Crystal  System  Method  Remark  Segregation energy from the same defect in bulk NiAl (negative if bound) [eV]
diffusion of the pair of substitutional Ge and a vacancy on Ni sites along the Σ5 (310)[001] symmetric tilt grain boundary in CsCl-type NiAl  -  r2SCAN  not checked against measurements  -1.94
diffusion of the Al self-interstitial along the coincidence interface of NiAl(110) with N-terminated wurtzite AlN(000-1)  commensurate 8:11 interface supercell, rotated 12.4°, AlN strained 3.7%/-2.7%  PBEsol  the same calculation in r2SCAN missed its lab check; an idealized interface; the defect's lowest form includes an antisite, and might come apart  -5.19
diffusion of the interstitial O along the coincidence interface of NiAl(110) with Ru(0001)  matched at 8:15 surface cells, rotated by 30°, Ru strained by -0.2% and -2.2%  RPBE  the same calculation in r2SCAN missed its lab check; an idealized interface  -0.63
diffusion of the interstitial O along the coincidence interface of NiAl(110) with two sheets of graphene  matched at 9:20 surface cells, rotated by 30°, graphene strained by 0.8% and -1.2%  rev-vdW-DF2  the same calculation in r2SCAN missed its lab check; an idealized interface  -2.29